Simulation summary

* ScAlO$_3$ (#9): PBE effective mass of electrons 0.62 mₑ
* InGa2P3 (I-4m2): PBEsol effective mass of electrons 0.10 mₑ
* Sr$_2$TiPbO$_6$ (#123): PBEsol effective mass of electrons 0.21 mₑ
* Sn$_3$PO$_4$F$_3$ (#146): PBE effective mass of electrons 0.88 mₑ
* MgZn$_2$O$_3$ (#36), (001)-plane biaxial strain: +1.5%: PBEsol (remark: doubtful: the differences between the cells may be largely numerical noise or rounding) effective mass of electrons 0.23 mₑ
* MgCdZnO$_3$ (#8): r2SCAN effective mass of electrons 0.23 mₑ
* Hf$_3$SnO$_8$ (#25): SCAN effective mass of electrons 0.46 mₑ
* TiCl4 (P2/c): optB88-vdW (remark: doubtful) effective mass of electrons 4.56 mₑ